{"formula": "hydroxylated α-Al2O3 (0001) facet with bridge-bonded OH at a surface concentration of 15.3/nm²", "case": "C atom (bonded to 3 H and O; one of 3 alike) of intact adsorbed Al(OMe)3, coverage 0.73 × 10¹⁴ cm⁻²", "xc": "r2SCAN ΔSCF on r2SCAN+rVV10 geometries", "remark": "not checked against measurements", "core-level C 1s binding-energy shift (relative to C bonded to 3 H and O in gaseous Al(OMe)3) [eV]": -1.17, "initial-state part of the C 1s shift (relative to C bonded to 3 H and O in gaseous Al(OMe)3) [eV]": -0.34, "final-state (screening) part of the C 1s shift (relative to C bonded to 3 H and O in gaseous Al(OMe)3) [eV]": -0.83}
{"formula": "Ge-I", "case": "pair made of fluorine at an interstitial site and the vacancy (F_{i}–Vac_{Ge}), at the measured lattice, charge -1, spin 1, about Cs symmetry, nucleus: Ge with 4 Ge at 2.45 to 2.50 Å, 2.5 Å from the atom with the most spin, mean of 2 alike", "xc": "PBEsol on HSE06 geometries", "remark": "the ground state is unsure; probably depends on the cell's size; not a gapped ground state in this method; the isotropic part lacks core polarization", "a_iso(⁷³Ge) [MHz]": -6.81, "⁷³Ge axial hyperfine parameter b (defined by A∥ = a + 2b) [MHz]": -0.56}